Computed values

Crystal; System; Method; Remark; Result
an isolated pair of neutral Co and Ir atoms; lowest electronic state found, head-on collision, by centre-of-mass energy; scalar-relativistic PBE0; "not checked against measurements; lacks spin-orbit coupling, which matters here"; "r_min at 1 eV 1.714 angstrom; r_min at 3 eV 1.642 angstrom; r_min at 10 eV 1.486 angstrom; r_min at 30 eV 1.294 angstrom; r_min at 100 eV 1.064 angstrom"
isolated neutral O–Hf atom pair; head-on approach along the lowest potential curve found, at the stated c.m. energy; scalar-relativistic Hartree-Fock; not checked against measurements; "r_min at 300 eV 0.674 angstrom; r_min at 1000 eV 0.4735 angstrom; r_min at 3000 eV 0.322 angstrom"
isolated neutral Cl–Ga atom pair; head-on approach along the lowest potential curve found, at the stated c.m. energy; scalar-relativistic LDA; not checked against measurements; "r_min at 1 eV 1.562 angstrom; r_min at 3 eV 1.510 angstrom; r_min at 10 eV 1.385 angstrom; r_min at 30 eV 1.199 angstrom; r_min at 100 eV 0.936 angstrom; r_min at 300 eV 0.708 angstrom"
an isolated pair of neutral B and Te atoms; lowest electronic state found, head-on collision, by centre-of-mass energy; scalar-relativistic ωB97M-V; not checked against measurements; "r_min at 1 eV 1.518 angstrom; r_min at 3 eV 1.459 angstrom; r_min at 10 eV 1.326 angstrom; r_min at 30 eV 1.128 angstrom; r_min at 100 eV 0.852 angstrom; r_min at 300 eV 0.622 angstrom"
isolated neutral Mn–Pb atom pair; head-on approach along the lowest potential curve found, at the stated c.m. energy; scalar-relativistic MP2; not checked against measurements; r_min at 300 eV 0.897 angstrom
an isolated pair of neutral He and Cd atoms; lowest electronic state found, head-on collision, by centre-of-mass energy; scalar-relativistic CCSD(T); not checked against measurements; "r_min at 1000 eV 0.2785 angstrom; r_min at 3000 eV 0.157 angstrom"
an isolated pair of neutral Zr and Tc atoms; lowest electronic state found, head-on collision, by centre-of-mass energy; scalar-relativistic ωB97M-V; not checked against measurements; "r_min at 1 eV 1.630 angstrom; r_min at 3 eV 1.580 angstrom; r_min at 10 eV 1.476 angstrom; r_min at 30 eV 1.324 angstrom; r_min at 100 eV 1.111 angstrom; r_min at 300 eV 0.902 angstrom"
isolated neutral Zr–Bi atom pair; head-on approach along the lowest potential curve found, at the stated c.m. energy; scalar-relativistic LDA; "not checked against measurements; lacks spin-orbit coupling, which matters here"; "r_min at 1 eV 2.027 angstrom; r_min at 3 eV 1.957 angstrom; r_min at 10 eV 1.798 angstrom; r_min at 30 eV 1.565 angstrom; r_min at 100 eV 1.266 angstrom"
isolated neutral Li–Ta atom pair; head-on approach along the lowest potential curve found, at the stated c.m. energy; scalar-relativistic PBE0; not checked against measurements; "r_min at 300 eV 0.531 angstrom; r_min at 1000 eV 0.347 angstrom; r_min at 3000 eV 0.2182 angstrom"
an isolated pair of neutral C and Al atoms; lowest electronic state found, head-on collision, by centre-of-mass energy; scalar-relativistic CCSD(T); not checked against measurements; "r_min at 1 eV 1.427 angstrom; r_min at 3 eV 1.349 angstrom; r_min at 10 eV 1.184 angstrom; r_min at 30 eV 0.942 angstrom; r_min at 100 eV 0.657 angstrom; r_min at 300 eV 0.458 angstrom"
an isolated pair of neutral Sr and I atoms; lowest electronic state found, head-on collision, by centre-of-mass energy; scalar-relativistic PBE0; not checked against measurements; "r_min at 1 eV 2.208 angstrom; r_min at 3 eV 2.109 angstrom; r_min at 10 eV 1.899 angstrom; r_min at 30 eV 1.618 angstrom; r_min at 100 eV 1.263 angstrom; r_min at 300 eV 0.964 angstrom"
an isolated pair of neutral Ga and Mo atoms; lowest electronic state found, head-on collision, by centre-of-mass energy; scalar-relativistic ωB97M-V; not checked against measurements; "r_min at 1000 eV 0.613 angstrom; r_min at 3000 eV 0.4371 angstrom"